Computed values

According to PET-MAD-S 1.6 (machine-learned potential), LiZn₂GaO₄ (I4̄2m, #121) has an isotropic shear modulus μ (Hill approximation) of 43.18 GPa, a Hill-averaged Young's modulus of 115.5 GPa, a second-order elastic constant C11 of 143.0 GPa, a second-order elastic constant C12 of 98.31 GPa, a second-order elastic constant C13 of 107.8 GPa and a second-order elastic constant C33 of 151.6 GPa. According to PET-OMat-S (machine-learned potential), ordered Mg₀.₇₅Hg₀.₂₅Se (Pm3̄m, #221) has an isotropic shear modulus μ (Hill approximation) of 33.90 GPa, a Hill-averaged Young's modulus of 85.36 GPa, a highest Γ-point phonon frequency of the simulation cell of 178.0 cm-1, an alloy formation enthalpy from the Fm3̄m parent compounds MgSe and HgSe of 32.89 meV/atom, a VRH Poisson's ratio of 0.259 and a longitudinal wave velocity of the polycrystalline aggregate of 4.332 km/s. According to PET-OMat-S+D3(BJ) (machine-learned potential), Li₃SbSe₂S₂ (Fmm2, #42) has an isotropic shear modulus μ (Hill approximation) of 13.54 GPa, a Hill-averaged Young's modulus of 35.66 GPa, a highest Γ-point phonon frequency of the simulation cell of 427.5 cm-1, an alloy formation enthalpy from the I4̄2m parent compounds Li₃SbS₄ and Li₃SbSe₄ of 1.830 meV/atom, a VRH Poisson's ratio of 0.317 and a longitudinal wave velocity of the polycrystalline aggregate of 3.858 km/s. According to PET-OMat-S+D3(BJ) (machine-learned potential), Al₄NP₃ (Amm2, #38) has an isotropic shear modulus μ (Hill approximation) of 49.69 GPa, a Hill-averaged Young's modulus of 127.3 GPa, a VRH Poisson's ratio of 0.281, a theoretical Vickers hardness (H_v, empirical model) of 7.503 GPa, a longitudinal wave velocity of the polycrystalline aggregate of 7.969 km/s and a polycrystalline transverse sound velocity of 4.398 km/s. At the PET-MAD-S 1.6 (machine-learned potential) level, ordered TiSi₀.₂₅Ge₀.₇₅ (Cm, #8) shows an isotropic shear modulus μ (Hill approximation) of 70.46 GPa, a Hill-averaged Young's modulus of 178.1 GPa, a highest Γ-point phonon frequency of the simulation cell of 361.2 cm-1, an alloy formation enthalpy from the Cmcm parent compounds TiSi and TiGe of 10.12 meV/atom, a VRH Poisson's ratio of 0.264 and a longitudinal wave velocity of the polycrystalline aggregate of 6.169 km/s. At the PBEsol level, K4SeTe (P4/mmm) shows an isotropic shear modulus μ (Hill approximation) of 7.70 GPa, a Hill-averaged Young's modulus of 19.85 GPa, a second-order elastic constant C11 of 25.52 GPa, a second-order elastic constant C12 of 11.15 GPa and a second-order elastic constant C13 of 9.99 GPa. According to r2SCAN, Ga₄As₃Bi (P4̄3m, #215) has an isotropic shear modulus μ (Hill approximation) of 38.28 GPa, a Hill-averaged Young's modulus of 95.07 GPa, a second-order elastic constant C11 of 96.74 GPa, a second-order elastic constant C12 of 43.61 GPa, a second-order elastic constant C44 of 48.90 GPa and a VRH Poisson's ratio of 0.242. At the PBEsol level, MgGa₂Se₄ (I4̄2m, #121) shows an isotropic shear modulus μ (Hill approximation) of 18.33 GPa, a Hill-averaged Young's modulus of 47.55 GPa, a second-order elastic constant C11 of 61.54 GPa, a second-order elastic constant C12 of 46.82 GPa and a second-order elastic constant C13 of 25.27 GPa. According to PBEsol, ordered Rb₀.₅K₁.₅Po (P4̄m2, #115) has an isotropic shear modulus μ (Hill approximation) of 5.77 GPa, a Hill-averaged Young's modulus of 14.99 GPa, a highest Γ-point phonon frequency of the simulation cell of 122.5 cm-1, an alloy formation enthalpy from the Fm3̄m parent compounds K₂Po and Rb₂Po of 3.733 meV/atom, a VRH Poisson's ratio of 0.298 and a longitudinal wave velocity of the polycrystalline aggregate of 2.388 km/s. At the PET-OMAD-S+D3(BJ) (machine-learned potential) level, ordered Ga₀.₂Al₀.₈As (R3m, #160) shows an isotropic shear modulus μ (Hill approximation) of 36.77 GPa, a Hill-averaged Young's modulus of 94.21 GPa, a VRH Poisson's ratio of 0.281, a theoretical Vickers hardness (H_v, empirical model) of 5.552 GPa, a longitudinal wave velocity of the polycrystalline aggregate of 5.407 km/s and a polycrystalline transverse sound velocity of 2.984 km/s. According to PET-MAD-S 1.6 (machine-learned potential), BeHgS₂ (P4̄m2, #115) has an isotropic shear modulus μ (Hill approximation) of 33.53 GPa, a Hill-averaged Young's modulus of 87.62 GPa, a second-order elastic constant C11 of 123.4 GPa, a second-order elastic constant C12 of 34.30 GPa, a second-order elastic constant C13 of 62.52 GPa and a second-order elastic constant C33 of 118.5 GPa. At the PET-OMAD-S (machine-learned potential) level, Sc₆OsRu₃Au₂ (I4mm, #107) shows an isotropic shear modulus μ (Hill approximation) of 55.77 GPa, a Hill-averaged Young's modulus of 146.8 GPa, a highest Γ-point phonon frequency of the simulation cell of 319.4 cm-1, an alloy formation enthalpy from the P4/mmm parent compounds Sc₃Ru₂Au and Sc₃Os₂Au of 0.674 meV/atom, a VRH Poisson's ratio of 0.316 and a longitudinal wave velocity of the polycrystalline aggregate of 4.665 km/s. According to PBEsol, Nb₃Ru (Pm3̄n, #223) has an isotropic shear modulus μ (Hill approximation) of 78.14 GPa, a Hill-averaged Young's modulus of 210.2 GPa, a second-order elastic constant C11 of 394.4 GPa, a second-order elastic constant C12 of 142.0 GPa, a second-order elastic constant C44 of 56.10 GPa and a highest Γ-point phonon frequency of the simulation cell of 304.9 cm-1. At the PET-OMat-S+D3(BJ) (machine-learned potential) level, MgYNS (P4/mmm) shows an isotropic shear modulus μ (Hill approximation) of 80.49 GPa, a Hill-averaged Young's modulus of 193.8 GPa, a second-order elastic constant C11 of 271.2 GPa, a second-order elastic constant C12 of 70.26 GPa, a second-order elastic constant C13 of 33.58 GPa and a second-order elastic constant C33 of 187.8 GPa. At the PET-OMAD-S (machine-learned potential) level, ordered Hf₀.₅Zr₀.₅Ga (Amm2, #38) shows an isotropic shear modulus μ (Hill approximation) of 61.03 GPa, a Hill-averaged Young's modulus of 155.4 GPa, a VRH Poisson's ratio of 0.274, a longitudinal wave velocity of the polycrystalline aggregate of 4.612 km/s, a polycrystalline transverse sound velocity of 2.575 km/s and a θ_D^el of 323.0 K. At the PET-OMat-S (machine-learned potential) level, Ni₄PdPt₃ (I4/mmm, #139) shows an isotropic shear modulus μ (Hill approximation) of 80.35 GPa, a Hill-averaged Young's modulus of 213.0 GPa, a second-order elastic constant C11 of 325.8 GPa, a second-order elastic constant C12 of 130.7 GPa, a second-order elastic constant C13 of 168.3 GPa and a second-order elastic constant C33 of 248.3 GPa.